{"formula": "Mn2RhS4", "sg": "C2/m", "xc": "r²SCAN", "formation energy [eV/atom]": -0.81}